DFT results

Ir₃Pt₄Cu₂ [P-3m1, trigonal] by r²SCAN+rVV10 → average 700–1350 nm optical absorption per particle volume for a small spherical nanoparticle in water 1.8 μm² per μm³, average 400–700 nm optical absorption per particle volume for a small spherical nanoparticle in water 10.6 μm² per μm³
Ba₂Pd₄Sb₂S [P-3m1, trigonal] by DFT-r2SCAN → average 700–1350 nm optical absorption per particle volume for a small spherical nanoparticle in water 8.0 μm² per μm³, average 400–700 nm optical absorption per particle volume for a small spherical nanoparticle in water 27.5 μm² per μm³